DFT results

According to r2SCAN meta-GGA, Cu2Mg28InAlO32 (Cmmm) (temperature: 300, carriers: electrons, doping: 19) has an electron drift mobility along the second-best axis at T = 300 K from AMSET of 146 cm²/Vs, a relative contribution of polar optical phonons to electron scattering in the pure crystal at 300 K of 95 %, a polar optical phonon scattering rate of electrons in the pure crystal at 300 K of 27.7 per ps, a μ_e (n = 10¹⁹ cm⁻³, 300 K, AMSET) of 105 cm²/Vs, a σ (AMSET, n_e = 10¹⁹ cm⁻³, T = 300 K) of 167 S/cm and an n-type PF_max at 300 K (AMSET, best axis) of 3.9 μW/(cm K²).